Simulation summary

InBaAs (No. 62); r²SCAN; density of states within about 0.4 eV of the Fermi level 0.191 states/eV per atom
InPtMg$_2$Sr (No. 107), V$_\text{Sr}^{0}$, 25-atom cell; vdW-DF2; density of states within about 0.4 eV of the Fermi level 0.484 states/eV per atom
ordered In$_{0.5}$Al$_{0.5}$P$_{0.5}$Sb$_{0.5}$ (No. 11), P$_\text{Sb}^{0}$, 32-atom cell; HSEsol; density of states within about 0.4 eV of the Fermi level 0.205 states/eV per atom
AgPdCa$_4$ (No. 124); GGA-PBEsol; density of states within about 0.4 eV of the Fermi level 0.714 states/eV per atom; shear modulus (Hill average) 16.17 GPa; Young's modulus (Hill average) 42.21 GPa; elastic constant C11 63.78 GPa; elastic constant C12 27.71 GPa; elastic constant C13 21.00 GPa
V$_2$TaGe$_2$ (No. 127); GGA-PBEsol; density of states within about 0.4 eV of the Fermi level 0.815 states/eV per atom
Sr2PtNSb (P4/mmm), Sn substituting for Sb, 1 in 6; HSE; density of states within about 0.4 eV of the Fermi level 0.225 states/eV per atom
Nb$_4$SrLi$_3$O$_{12}$ (No. 204), V$_\text{O}^{0}$, 40-atom cell; AM05; density of states within about 0.4 eV of the Fermi level 0.215 states/eV per atom
TaZr$_5$Sb$_2$ (No. 15); HSE; density of states within about 0.4 eV of the Fermi level 0.618 states/eV per atom
Mg5Y6Bi (Immm), neutral Bi-on-Mg antisite (site 1 of 3), 24-atom cell; GGA-PBEsol; density of states within about 0.4 eV of the Fermi level 0.765 states/eV per atom
α-cobalt (No. 194), Sn$_\text{Co}$, 1 in 36; r²SCAN; density of states within about 0.4 eV of the Fermi level 0.835 states/eV per atom; spin polarisation near the Fermi level -66.64 %; largest spin moment on one atom 1.868 μB
TiHf$_2$Se$_3$Te$_3$ (No. 156), Sb$_\text{Te}$ (site 1 of 3), 1 in 12; rVV10; density of states within about 0.4 eV of the Fermi level 0.337 states/eV per atom
Sc6IrAg5 (C2/m); optPBE-vdW; density of states within about 0.4 eV of the Fermi level 0.855 states/eV per atom
Ir$_3$Ca$_2$Si (No. 166), V$_\text{Si}^{0}$, 24-atom cell; optB86b-vdW; density of states within about 0.4 eV of the Fermi level 0.702 states/eV per atom
MnLaNP (No. 129), V$_\text{La}^{0}$, 32-atom cell; HSE; density of states within about 0.4 eV of the Fermi level 0.144 states/eV per atom; spin polarisation near the Fermi level -17.94 %; net spin moment of the cell 14.63 μB; largest spin moment on one atom 2.268 μB
BiCu$_3$S$_4$ (No. 31); GGA-PBEsol; density of states within about 0.4 eV of the Fermi level 0.627 states/eV per atom
indium monotelluride (No. 225), Au$_\text{In}$, 1 in 16; vdW-DF-C09; density of states within about 0.4 eV of the Fermi level 0.407 states/eV per atom
AgAu$_2$ (No. 141); optB88-vdW; density of states within about 0.4 eV of the Fermi level 0.310 states/eV per atom
Zr2Ti2Se5Te3 (P1); DFT-LDA; density of states within about 0.4 eV of the Fermi level 0.420 states/eV per atom
Sc$_4$Mg$_3$Se$_8$ (No. 12), Co$_\text{Mg}$ (site 1 of 2), 1 in 6; GGA-PBEsol; density of states within about 0.4 eV of the Fermi level 0.273 states/eV per atom
Ge$_2$Si$_5$C (No. 156); BEEF-vdW; density of states within about 0.4 eV of the Fermi level 0.071 states/eV per atom
MnCu$_2$SbS$_4$ (No. 121); r²SCAN; density of states within about 0.4 eV of the Fermi level 0.280 states/eV per atom; spin polarisation near the Fermi level 32.05 %; largest spin moment on one atom 4.148 μB
BaNiRuGe2 (I-4m2), Mn substituting for Ru, 1 in 5; r²SCAN; density of states within about 0.4 eV of the Fermi level 0.419 states/eV per atom
Al$_2$Ru$_3$TaTi$_4$ (No. 99), Ru$_\text{Al}^{0}$ (next to 4 Al, 2 Ru and 8 Ti), 40-atom cell; r²SCAN; density of states within about 0.4 eV of the Fermi level 0.742 states/eV per atom
Ba3Mg2Al7 (R-3m); r²SCAN; density of states within about 0.4 eV of the Fermi level 0.431 states/eV per atom